Q: What does PBE0@PBE give for an ultrathin sheet of Sn2GeSi3P6?
A: The computed band gap Eg is 2.84 eV.

Task: estimate the r2SCAN result for In2CdS4 (space group I-4).
Answer: crystallographic density Dx 4.263 g/cm³, average nearest-neighbour interatomic distance 2.489 angstrom, lattice constant a 5.728 angstrom, c-axis lattice parameter 11.17 angstrom and mean bond length at the S site for 3-fold coordination 2.503 angstrom
Experimentally, In2CdS4 (spinel, Fd-3m) has a density of 4.93 g/cm³.

Task: estimate the PET-OMAD-S (machine-learned potential) result for the NiAs-type NiS(11-20) surface (d_slab = 5.1 Å).
Answer: surface energy 0.52 J/m²

Q: What does r²SCAN+D4 give for an ultrathin sheet of antimonselite (Sb2Se3) (1L)?
A: The E_vac − E_CBM is 4.33 eV.
Experiment gives Sb2Se3 (Pnma) an electron affinity of 4.15 eV.

Task: estimate the PET-OMat-S+D3(BJ) (machine-learned potential) result for Nb substituting for Ge in GeSi3O8 (space group Cmmm) (1 in 4).
Answer: energy of substitution -0.61 eV

Q: What does MS2 give for ordered BiSeI0.75Br0.25 (space group Pm)?
A: The volume is 33.2 Å³ per atom.

Q: What does PBE give for the WHfN2(11-20) surface (space group P-6m2) (d_slab = 7.4 Å)?
A: The average nearest-neighbour interatomic distance is 2.123 angstrom, the geometric slab thickness excluding atomic radii is 6.057 angstrom and the minimum interatomic distance is 2.008 angstrom.

Q: What does MACE-MPA-0 (machine-learned potential) give for the Cr3Te(110) surface (space group Fm-3m) (d_slab = 8.3 Å)?
A: The surface energy is 0.64 J/m².